Computed values

Compound, Space group, Case, Method, Remark, Surface energy σ [J m⁻²]
InSbSnS, R3m, "(11-20) surface, 9.5 Å film", LDA, doubtful: it includes the strain energy of another functional's geometry, 0.35
AlCu2Ni, "R3m, rhombohedral", "(11-20) surface plane, 7.9-Å-thick slab", PBEsol, -, 1.72
InAu3Sb2, "I4/mmm, tetragonal", "(100) surface plane, 5.9-Å-thick slab", PBEsol, -, 0.71
FeLaSi3, "I4mm, tetragonal", "(100) surface plane, 4.1-Å-thick slab", HSE06, doubtful: it includes the strain energy of another functional's geometry, 0.71
Ga2Ni5Sb, "I4/mmm, tetragonal", "(100) surface plane, 5.6-Å-thick slab", r2SCAN+rVV10, -, 1.84
SrRbCl3, "Pnma, orthorhombic", "(001) surface plane, 3.8-Å-thick slab", r²SCAN, -, 0.29
ZnMgSSe, "R3m, rhombohedral", "(11-20) surface plane, 6.0-Å-thick slab", PET-OMAD-S+D3(BJ) (machine-learned potential), -, 0.77
Rh3Mn2Ge, "Cmmm, orthorhombic", "(010) surface plane, 6.4-Å-thick slab", PET-OMat-S (machine-learned potential), -, 1.36